Calculated properties

With r²SCAN on r²SCAN+rVV10 geometries, we obtain for one CO molecule in a-SiO₂ with OH:Si = 1:6 (Si₃₆O₇₅H₆ cell) (min.-energy site, 1 cell, d(center–nearest atom) = 3.06 Å in pristine glass, min. contact d(C···H) = 2.16 Å) (remark: not checked against measurements; the glass is a bond-switching model) an energy of solution from the gas phase (negative if energetically favourable) of -0.09 eV.
With DFT (r2SCAN), we obtain for the point defect Cuᵢ in tetragonal molybdenum disilicide in I4/mmm (remark: not checked against measurements; may not be converged with the cell's size) a dissolution energy of Cu, referenced to bulk Cu of 3.09 eV.
With DFT (r2SCAN), we obtain for the point defect Co_Al in tetragonal AlTiN₂ in I4₁/amd (ordered alloy) (remark: not checked against measurements) a solution energy of Co relative to bulk Co and bulk Al of 1.93 eV.
With PBE0-D3(BJ) on r²SCAN+rVV10 geometries, we obtain for one H2 molecule in densified amorphous SiO2 (at one cell's lowest site, centred 2.99 Å from the nearest atom of the undisturbed glass, closest contact H to O 2.69 Å) (remark: not checked against measurements; the glass is a bond-switching model) an energy of solution from the gas phase (negative if energetically favourable) of -0.16 eV.
With PBEsol on r²SCAN geometries, we obtain for Mn on Al's site in RuAl in Pm-3m (rich limits set by the pure elements or spontaneous vacancies, ignoring other compounds) (remark: not checked against measurements) a heat of solution of bulk manganese at the Ru-rich limit of -0.15 eV and a heat of solution of bulk manganese at the Al-rich limit of 1.10 eV.
Calculations on an Al atom dissolved interstitially in amorphous MgAl₂O₄ (charge state q = 0, lowest-energy site per supercell, averaged over supercells) with PBEsol on r²SCAN geometries (remark: not checked against measurements; a learned potential made the glass; an electronic state is unsure) yield a dissolution energy relative to bulk Al of 2.43 eV and an E_sol (ref. free Al atom) of -1.37 eV.
With PBE0-D3(BJ) on r²SCAN+rVV10 geometries, we obtain for one CH4 molecule in hydrogenated amorphous SiC with 42 atomic percent hydrogen (simulated as Si₄₀C₄₄H₆₀) (lowest-energy solute site in one amorphous cell, centred 2.24 Å from the nearest atom of the solute-free host, minimum solute–host separation r(H–H) = 2.03 Å) (remark: not checked against measurements; the glass is a bond-switching model) an energy of solution from the gas phase (negative if energetically favourable) of 0.03 eV.
With DFT (r2SCAN), we obtain for an Cu atom dissolved interstitially in amorphous SiO₂ (net charge +1, Fermi energy at midgap, cell average over ground-state sites) (remark: not checked against measurements; a learned potential made the glass) a dissolution energy relative to bulk Cu of 2.04 eV and an E_sol (ref. free Cu atom) of -1.86 eV.
Calculations on one HCl molecule in BPSG dielectric containing three boron and two phosphorus atoms per 14 silicon atoms (represented by Si₂₈B₆P₄O₇₅) (min.-energy site, 1 cell, d(center–nearest atom) = 3.12 Å in pristine glass, min. contact d(H···O) = 1.72 Å) with PBE0-D3(BJ) on r²SCAN+rVV10 geometries (remark: not checked against measurements; the glass is a bond-switching model; for the intact gas, which may also react with the glass) yield an energy of solution from the gas phase (negative if energetically favourable) of -0.55 eV.
Calculations on an P atom dissolved interstitially in amorphous WN (relaxation started from the biggest holes in the network, averaged over sites) with RPBE on r²SCAN geometries (remark: not checked against measurements; a learned potential made the glass; the glass settled further at some sites) yield a dissolution energy relative to bulk P of 0.84 eV.
Calculations on one H2 molecule in a-SiCN:H with 39 at.% H (modeled as Si₃₆N₂₂C₂₈H₅₄) (lowest-energy solute site in one amorphous cell, centred 2.2 Å from the nearest atom of the solute-free host, minimum solute–host separation r(H–H) = 2.17 Å) with r²SCAN on r²SCAN+rVV10 geometries (remark: not checked against measurements; the glass is a bond-switching model) yield an energy of solution from the gas phase (negative if energetically favourable) of -0.04 eV.
With PBEsol on r²SCAN geometries, we obtain for Cu on V's site in V2N in P-31m (rich limits set by the pure elements or spontaneous vacancies, ignoring other compounds) (remark: not checked against measurements) a heat of solution of bulk copper at the V-rich limit of 2.81 eV and a heat of solution of bulk copper at the N-rich limit of 1.12 eV.
With r²SCAN+rVV10, we obtain for one HCl molecule in Si₂₇C₁₈O₄₅H₅₄ model of organosilicate glass (SiCOH) with a methyl-to-silicon ratio of 2:3 (min.-energy site, 1 cell, d(center–nearest atom) = 2.67 Å in pristine glass, min. contact d(H···O) = 1.80 Å) (remark: not checked against measurements; the glass is a bond-switching model) an energy of solution from the gas phase (negative if energetically favourable) of -0.40 eV and a zero-point vibrational energy (ZPVE) correction to the solution energy of 0.06 eV.
Calculations on a single K interstitial in H-free a-SiOC containing 9% C (net charge +1, Fermi energy at midgap, cell average over ground-state sites) with r²SCAN+rVV10 on r²SCAN geometries (remark: not checked against measurements; the glass is a bond-switching model) yield a dissolution energy relative to bulk K of -2.55 eV and an E_sol (ref. free K atom) of -3.47 eV.
Calculations on the point defect Ge_Al in tetragonal copper dialuminide in I4/mcm (element-rich limits at μi = μi(pure element) or where a vacancy formation energy reaches zero, other compounds neglected) with DFT (r2SCAN) (remark: not checked against measurements) yield a heat of solution of bulk germanium at the Cu-rich limit of 0.32 eV and a heat of solution of bulk germanium at the Al-rich limit of 0.56 eV.
Calculations on H trapped at a vacancy of Rh in RhAl in Pm-3m (H next to 1 Rh and 4 Al, including the vacancy's formation, H taken from H2 gas, removed Rh referred to the pure element) with r²SCAN+rVV10 on rescaled r²SCAN geometries (remark: not checked against measurements) yield a solution energy E_sol excluding zero-point energy of 2.53 eV and a solution energy with zero-point vibrational energy (ZPVE) evaluated at the r2SCAN level of 2.59 eV.
Calculations on the point defect Cuᵢ in cubic hafnium carbide in Fm3̄m with PBEsol on r²SCAN geometries (remark: not checked against measurements) yield a dissolution energy of Cu, referenced to bulk Cu of 5.54 eV.
With HSE06 on r²SCAN geometries, we obtain for an extra Sr atom in fluorosilicate glass (SiOF) with 7% F (charge +2, Fermi level at mid-gap, mean over cells' lowest sites) (remark: not checked against measurements; the glass is a bond-switching model) an E_sol (ref. free Sr atom) of -4.29 eV.
With PBEsol on r²SCAN geometries, we obtain for an Pb atom dissolved interstitially in amorphous Al₂O₃ (charge state q = 0, lowest-energy site per supercell, averaged over supercells) (remark: not checked against measurements; a learned potential made the glass; charge or spin leaves the guest in some cells) a dissolution energy relative to bulk Pb of 3.03 eV and an E_sol (ref. free Pb atom) of -0.31 eV.
Calculations on the point defect Hf_Si in orthorhombic titanium disilicide in Fddd (element-rich limits at μi = μi(pure element) or where a vacancy formation energy reaches zero, other compounds neglected) with optB86b-vdW on r²SCAN geometries (remark: not checked against measurements) yield a heat of solution of bulk hafnium at the Ti-rich limit of 0.46 eV and a heat of solution of bulk hafnium at the Si-rich limit of 1.29 eV.
Calculations on a single Al impurity atom in low-density glassy SiO₂ (net charge +2, Fermi energy at midgap, cell average over ground-state sites) with DD-PBE0 on r²SCAN geometries (remark: not checked against measurements; the glass is a bond-switching model; charge or spin leaves the guest in some cells) yield an E_sol (ref. free Al atom) of -1.91 eV.
Calculations on the point defect Mo_Nb in trigonal diniobium nitride in P3̄1m with optB86b-vdW on r²SCAN geometries (remark: not checked against measurements) yield a solution energy of Mo relative to bulk Mo and bulk Nb of 0.99 eV.
Calculations on an extra molybdenum atom in amorphous hydrogenated silicon carbide (a-SiC:H) with H content of 42% (net charge +1, Fermi energy at midgap, cell average over ground-state sites) with DD-PBE0 on r²SCAN geometries (remark: not checked against measurements; the glass is a bond-switching model) yield an E_sol (ref. free Mo atom) of -2.08 eV.
With DD-PBE0 on r²SCAN geometries, we obtain for an Mo atom dissolved interstitially in amorphous Si₂N₂O (net charge +1, Fermi energy at midgap, cell average over ground-state sites) (remark: not checked against measurements; a learned potential made the glass; the guest binds to a flaw of the glass in some cells; the glass settled further in some cells) an E_sol (ref. free Mo atom) of -2.36 eV.